DFT results

hexagonal KCuSe (#194)
functional: DFT (r2SCAN)
net spin moment: 0.00 μB per atom

orthorhombic TcB3O8 (#19)
functional: r2SCAN+rVV10
net spin moment: 0.00 μB per atom

rhombohedral LiAsF6 (#148)
functional: DFT (r2SCAN)
net spin moment: 0.00 μB per atom

trigonal ordered Ta4.5Nb3.5C6N3 (#162)
functional: DFT (r2SCAN)
net spin moment: 0.00 μB per atom

Bi4InSe7 (P-3m1)
functional: rev-vdW-DF2
net spin moment: 0.00 μB per atom

triclinic (As4SeS2)(As4S3)2 (#2)
functional: r2SCAN+D4
net spin moment: 0.00 μB per atom

PtIn2Te2Se2 (P3m1)
functional: r2SCAN+rVV10
net spin moment: 0.00 μB per atom

V2Fe3Co4Pd9 (P4/mmm)
functional: DFT (r2SCAN)
remark: the magnetic order is undecided
net spin moment: 0.82 μB per atom

KSiAsTe (P21/c)
functional: DFT (r2SCAN)
net spin moment: 0.00 μB per atom

triclinic Ti7C6 (#2)
functional: DFT (r2SCAN)
net spin moment: 0.00 μB per atom

Zr7C4N2S2 (P-3m1)
functional: DFT (r2SCAN)
net spin moment: 0.00 μB per atom

rhombohedral YPt7Si6 (#166)
functional: DFT (r2SCAN)
net spin moment: 0.00 μB per atom

tetragonal ordered TiFe2Sn0.5Si0.5 (#123)
functional: DFT (r2SCAN)
net spin moment: 0.00 μB per atom

GaCr2RhO6 (Pna21)
functional: hybrid DFT (HSE06)
net spin moment: 0.00 μB per atom

monoclinic Ta36InSi17C18 (#8)
functional: DFT (r2SCAN)
net spin moment: 0.00 μB per atom

trigonal NiPtBi2 (#164)
functional: r2SCAN+rVV10
net spin moment: 0.00 μB per atom

orthorhombic Y3Th5Co5Si9 (#38)
functional: DFT (r2SCAN)
remark: the magnetic order is undecided
net spin moment: 0.04 μB per atom

tetragonal Mg2CdP2 (#122)
functional: DFT (r2SCAN)
net spin moment: 0.00 μB per atom

orthorhombic LuHf2ZrN5 (#63)
functional: DFT (r2SCAN)
net spin moment: 0.00 μB per atom

trigonal Co12Ni12IrAu8 (#147)
functional: DFT (r2SCAN)
remark: the magnetic order is undecided
net spin moment: 0.93 μB per atom

triclinic CuTi10N8 (#1)
functional: DFT (r2SCAN)
net spin moment: 0.00 μB per atom

monoclinic LiCa6LaTi8O24 (#6)
functional: PBE0
net spin moment: 0.00 μB per atom

hexagonal Cu3In2Sn (#191)
functional: DFT (r2SCAN)
net spin moment: 0.00 μB per atom

La4OsMo5O24 (P1)
functional: r2SCANh
remark: the magnetic order is undecided
net spin moment: 0.06 μB per atom

rhombohedral UZnAsN (#166)
functional: DFT (r2SCAN)
net spin moment: 0.50 μB per atom

orthorhombic Sc2SbSe (#55)
functional: DFT (r2SCAN)
net spin moment: 0.00 μB per atom

ZnSiN2 (I-42d)
functional: r2SCAN+rVV10
net spin moment: 0.00 μB per atom

tetragonal RbPb2I2Br3 (#121)
functional: vdW-DF3-opt2
net spin moment: 0.00 μB per atom

trigonal RuPt2 (#164)
functional: DFT-PBEsol
net spin moment: 0.00 μB per atom

rhombohedral Ni6Ta2Mo2O17 (#155)
functional: r2SCAN+U+rVV10
net spin moment: 0.00 μB per atom

monoclinic ordered Rb0.5K0.5LiO (#12)
functional: r2SCAN+rVV10
net spin moment: 0.00 μB per atom

RaBaGaTaO6 (F-43m)
functional: DFT (r2SCAN)
net spin moment: 0.00 μB per atom